Simulation summary

r²SCAN predicts that Al for Si in plane 1 (site 3, with 4 Ti and 2 Si as neighbours) at a contact of amorphous Ti0.50Si0.50 on Si, sample 6 has an extra volume due to the impurity atom of 4.81 Å3, an energy remaining after the dopant is removed of 0.00096 eV and a magnitude of the residual volume change after removing the dopant of 0.16 Å3.
r²SCAN gives the Sn-doped a-Ti0.62(Si,Ge)0.38/Si0.5Ge0.5 contact (sample 3, dopant on Ge site 3 in plane 1, next to 3 Ti, 1 Ge and 2 Si) an extra volume due to the impurity atom of 5.27 Å3, an energy remaining after the dopant is removed of 0.00018 eV and a magnitude of the residual volume change after removing the dopant of 0.077 Å3.
r²SCAN gives S for Si in plane 4 (site 6, with 4 Si as neighbours) at a contact of amorphous Ti0.50Si0.50 on Si, wide sample 8 an extra volume due to the impurity atom of 3.73 Å3, an energy remaining after the dopant is removed of 0.0010 eV and a magnitude of the residual volume change after removing the dopant of 0.48 Å3.
r²SCAN predicts that a-Ti0.50Si0.50/Si contact sample #1 with Si-site P in the film (site #8, neighbors 7 × Ti, 1 × Si) has an extra volume due to the impurity atom of -1.21 Å3, an energy remaining after the dopant is removed of 0.00030 eV and a magnitude of the residual volume change after removing the dopant of 0.14 Å3.